Simulation summary

| Formula | Symmetry | Case | Theory | Remark | Result |
|---|---|---|---|---|---|
| (101) surface of α-cristobalite SiO2 with a single-silanol density of 4.9 nm⁻² | - | C atom (in C13H17HfO4; bonded to 3 C and Hf) of the adsorbed product of the step O-Hf(MeCp)2(OMe)* + O3 → O-Hf(MeCp)(OMe)(MeCpO3)* (earlier: Hf(MeCp)2Me(OMe) binds at O-H and loses Me as CH4), coverage 0.61 × 10¹⁴ cm⁻² | HSE06 ΔSCF on r2SCAN+rVV10 geometries | its lab check passed, but had no case like this; the product may have lower forms | core-level C 1s binding energy (from the vacuum level of the adsorbate-free surface, calibrated to one measured line) 290.66 eV |
| gaseous Ru(CO)4(PMe3) | - | name: tetracarbonyl(trimethylphosphine)ruthenium | ωB97X-D3(BJ) | - | shortest Ru-C distance (center to ligand) 1.926 Å; longest Ru-C distance (center to ligand) 1.936 Å; Ru-P distance 2.324 Å; smallest C-Ru-C angle 93 degrees; largest C-Ru-C angle 120 degrees; smallest C-Ru-P angle 87 degrees |
| Pd_Mo in free-standing monolayer 2H-MoS2 | - | - | dielectric-dependent range-separated hybrid r2SCAN | - | most stable charge with Fermi level in mid gap 0.00 e; highest stable charge 1 e; lowest stable charge -1 e |
| hexagonal lanthanum oxide | P-3m1, No. 164 | lanthanum vacancy defect (Vac_La), spin magnetic moments of 1 and 0 μB in charge states -2 and -3, respectively | DD-r2SCAN | one charge is never the lowest (negative U); the host also self-traps holes; from an extrapolated curve; such barriers missed their lab check, and real ones can be far lower | classical capture barrier from the configuration-coordinate curves (hole capture at charge -3) 0.01 eV; Marcus capture barrier (hole capture at charge -3) 0.00 eV |
| MoBr4 on Zn/Mo(110) at an Zn precoverage of 14.3 atoms/nm² | - | A = 1.12 nm² | RPBE//rev-vdW-DF2 | the same calculation in rev-vdW-DF2 missed its lab check on clean surfaces; an adsorbed state may be short-lived; it may split as it lands | change in adsorption energy from the clean surface (positive if weaker) 3.31 eV |
| Ge–O scission in Ge(OH)3-OH(aq) by F⁻(aq) | - | 3 extra explicit H2O, [etchant] = 1 M, associative alternative to the lowest pathway found | PBE0-D3(BJ)/SMD//B3LYP-D4 | this method missed its lab check | Gibbs energy barrier at 25 °C (largest rise from the reactants or any minimum reached first) 66.4 kJ/mol |
| hydroxylated (0001) surface of wurtzite-type ZnO, bearing 5.6 bridging OH groups per square nanometre | - | reaction O-H* + WF6 → O-WF5* + HF (first ligand exchange), surface supercell of 1.08 nm² | ωB97M-V//r2SCAN+rVV10 | r2SCAN+rVV10 missed its lab check on barriers; a higher saddle may lie on the way; a more strongly bound state lies off this path; other bonds change too; the polar slab has an unscreened field | activation barrier (from the adsorbed state) 1.74 eV |
| Pt(111) slab, initially bare, with O surface coverage of 30.0 atoms per square nanometre | - | reaction 1/2 O2(g) → O(surface), cell area 0.80 nm² | RPBE//r2SCAN+rVV10 | r2SCAN+rVV10 missed its lab check; a rebuilt layer, which a real surface needn't reach; r2SCAN+rVV10's magnetism here may be an artefact | mean reaction energy (from zero up to this coverage) -0.48 eV; mean reaction energy (from 22.5 per nm² up to this coverage) -0.57 eV |
| amorphous HfO2 between TiN(001) electrodes with 5.2 more O per nm² | - | Ti atom (bonded to 1 H at 1.78 Å and 6 N at 2.05 to 2.18 Å; bonded to the added H; 2.2 Å into the electrode from the electrode's outer plane) at interstitial H (3.2 Å into the electrode from the electrode's outer plane) in a stack | LAK ΔSCF on r2SCAN geometries | atoms' shifts narrowly missed their lab check; one small model of the interface; the stack has a lower, rebuilt form | core-level Ti 2p binding-energy shift (relative to the same atom without the defect) -0.06 eV |
| the aqueous cleavage of the Si-O bond of Si(OH)-O at a corner of the cage Si4O6, whose other corners bear H (a cluster model of SiO2) by HF2⁻ | - | 3 further explicit waters, etchant at 1 mol/L, associative path | ωB97M-V/C-PCM//B3LYP-D4 | this method missed its lab check | Gibbs energy barrier at 25 °C (largest rise from the reactants or any minimum reached first) 34.0 kJ/mol; log10 of the Eyring rate per bond in s⁻¹ (25 °C, 1 mol/L of etchant) 6.8 |
| porous OSG low-k dielectric (SiCOH) with Si:CH3 = 3:2 (represented by Si27C18O45H54) | - | reaction Si-CH3 + HCl → Si-Cl + CH4 of one molecule with one Si-CH3 bond, for one representative 1.83 Å Si–C bond, attacked Si coordinated by 3 O and 1 C, leaving C by 3 H and 1 Si, at 110°, 111° and 111° to the breaking bond | PBE0-D3(BJ) on r2SCAN+rVV10 geometries | the glass is a bond-switching model | calculated gap of the cell at Γ (before the molecule comes) 7.77 eV; calculated gap of the cell at Γ (with the molecule beside it, before it reacts) 7.83 eV; calculated gap of the cell at Γ (at the transition state) 6.34 eV; calculated gap of the cell at Γ (in the product) 7.72 eV |
| InGaZnO4 | P2/m | vacancy of Zn next to a vacancy of Zn, with its cations ordered, in its lowest form at each charge | hybrid DFT (HSE06) | the pair may not be bound; not checked against measurements | transition level above valence band (-1/-3) 2.05 eV |
| aqueous Si-O scission with OH⁻ as the etching species (Si(OH)2F-OSi(OH)3 cluster for SiO2) | - | explicit solvation by 3 further H2O, 1 mol dm⁻³ etchant, by an associative mechanism | LC-ωPBE-D3(BJ)/SMD//B3LYP-D4 | this method missed its lab check | Gibbs energy barrier at 25 °C (largest rise from the reactants or any minimum reached first) 43.8 kJ/mol; log10 of the Eyring rate per bond in s⁻¹ (25 °C, 1 mol/L of etchant) 5.1 |
| gaseous Si2Cl6 | - | name: hexachlorodisilane (HCDS) | binary-encounter-Bethe (BEB) theory on Hartree-Fock orbitals with an ωB97M-V threshold | not checked against measurements | peak total electron-impact ionization cross section 22.2 Å²; electron energy at the peak of the ionization cross section 72 eV |
| diamond cubic silicon | Fd-3m, No. 227 | substitutional niobium dopant (Nb_Si), charge 0, spin 1/2, about D2d symmetry, nucleus: Si with 4 Si at 2.34 to 2.36 Å, 3.88 Å from the atom with the most spin, mean of 8 alike | r2SCAN on HSE06 geometries | the isotropic part lacks core polarization | isotropic ²⁹Si hyperfine coupling a -31.2 MHz; axial ²⁹Si hyperfine coupling b (A∥ = a + 2b) -1.23 MHz |
| reaction of adsorbed MoF5 with adsorbed Si to form adsorbed MoF4 and adsorbed SiF on the Si-terminated (112) surface of MoSi2 in the tetragonal structure | - | - | harmonic transition-state theory on rev-vdW-DF2 | this method missed its lab check on barriers; further bonds break past the saddle | log10 of the forward rate constant in s⁻¹ (200 °C, per site at unit coverages) 7.4; log10 of the forward rate constant in s⁻¹ (300 °C, per site at unit coverages) 8.5; log10 of the forward rate constant in s⁻¹ (400 °C, per site at unit coverages) 9.2 |